MnP₅Si₃ in P1, #1 by r²SCAN (remark: without LO-TO splitting) → maximum zone-center phonon frequency (no LO-TO splitting) 522 1/cm
Mo₂O₃ in Pbcn, #60 by r²SCAN+U → crystallographic density Dx 6.86 g/cm³, energy relative to competing phases 20 meV per atom